DFT results

Compound	Case	Functional	Remark	Result
bare α-Al2O3(0001)	C atom (bonded to H and 2 C) of intact adsorbed acetylacetone (enol), coverage 0.73 per nm²	HSE06 ΔSCF on r²SCAN+rVV10 geometries	at best metastable, as a reacted form is lower; less sure, as electrons probably drifted into a level that the hole pulls down	E$_B$(C 1s) (adsorbate-free surface E$_{vac}$ = 0, calibrated to one experimental line) 290.73 eV
low-cristobalite SiO$_2$ (101) facet terminated by single silanols at 4.9/nm²	C atom (bonded to H and 2 C; one of 3 alike) of intact adsorbed MgCp2, coverage 0.61 per nm²	r²SCAN ΔSCF on r²SCAN+rVV10 geometries	its lab check passed, but had no case like this; partly dissociated, with a bond stretched by over 18%	E$_B$(C 1s) (adsorbate-free surface E$_{vac}$ = 0, calibrated to one experimental line) 289.16 eV
monoclinic HfO$_2$($\bar{1}$11) hydroxylated to 2.3 bridged and 2.3 terminal OH groups/nm²	C atom (in C5H9O2; bonded to 2 O and C) of reacted tBuCOOH (split into C5H9O2 (on Hf) and H (on O)), coverage 0.76 per nm²	PBEsol ΔSCF on r²SCAN+rVV10 geometries	its lab check passed, but had no case like this; other products may be lower; less sure, as electrons probably drifted into a level that the hole pulls down	E$_B$(C 1s) (adsorbate-free surface E$_{vac}$ = 0, calibrated to one experimental line) 293.37 eV
bare Ir(111)	C atom (in CH3; bonded to 3 H, and to Ir of the surface; one of 2 alike) of reacted InMe3 (split into CH3In (on Ir) and 2 × CH3 (on Ir)), coverage 0.98 per nm²	PBEsol ΔSCF on r²SCAN+rVV10 geometries	its lab check passed, but had no case like this; other products may be lower	C 1s binding energy (referenced to the Fermi level, calibrated to one measured line) 282.84 eV
hydroxylated m-ZrO$_2$($\bar{1}$11) slab with 4.5 bridge-bonded OH per nm² of surface	C atom (in C5H7O2; bonded to O and 2 C; one of 2 alike) of reacted acetylacetone (enol) (split into C5H7O2 (on Zr) and H (on O)), coverage 0.75 per nm²	r²SCAN ΔSCF on r²SCAN+rVV10 geometries	its lab check passed, but had no case like this; other products may be lower; less sure, as electrons probably drifted into a level that the hole pulls down	E$_B$(C 1s) (adsorbate-free surface E$_{vac}$ = 0, calibrated to one experimental line) 291.71 eV
bare Ru(0001) surface	C atom (in C12H10Mo; bonded to H and 2 C, and to 2 Ru of the surface) of reacted Mo(C6H6)2 (split into C12H10Mo (on Ru) and 2 × H (on Ru)), coverage 0.99 per nm²	PBEsol ΔSCF on r²SCAN+rVV10 geometries	its lab check passed, but had no case like this; other products may be lower	C 1s binding energy (referenced to the Fermi level, calibrated to one measured line) 284.87 eV
clean RuAl(110)	C atom (in C2H6Al; bonded to 3 H and Al) of reacted AlHMe2 (split into C2H6Al (on Ru) and H (on Ru)), coverage 1.00 per nm²	RPBE ΔSCF on r²SCAN+rVV10 geometries	its lab check passed, but had no case like this; other products may be lower	C 1s binding energy (referenced to the Fermi level, calibrated to one measured line) 283.54 eV
amorphous Si$_3$N$_4$ surface with 4.3 NH$_2$ and 4.3 NH groups per nm²	C atom (in C6H10; bonded to 3 H and C; one of 2 alike) of reacted 3-hexyne (inserted into a surface Si-N bond), coverage 0.86 per nm²	HSE06 ΔSCF on r²SCAN+rVV10 geometries	its lab check passed, but had no case like this; one small patch, and a learned potential made the glass; the surface is metastable, as it has a lower form; other products may be lower	E$_B$(C 1s) (adsorbate-free surface E$_{vac}$ = 0, calibrated to one experimental line) 288.97 eV
bare TiN(100)	C atom (bonded to 3 H and C; one of 2 alike) of intact adsorbed AlMe2(OiPr), coverage 0.86 per nm²	r²SCAN ΔSCF on r²SCAN+rVV10 geometries	its lab check passed, but had no case like this; the hole is probably overscreened in this small cell	C 1s binding energy (referenced to the Fermi level, calibrated to one measured line) 286.05 eV
bare Mo(110) surface	C atom (in C4H4S; bonded to H and 2 C, and to Mo of the surface; C-C 1.43 to 1.44 Å, C-surface Mo 2.25 Å) of reacted thiophene (rearranged), coverage 0.89 per nm²	PBEsol ΔSCF on r²SCAN+rVV10 geometries	its lab check passed, but had no case like this; other products may be lower	C 1s binding energy (referenced to the Fermi level, calibrated to one measured line) 284.37 eV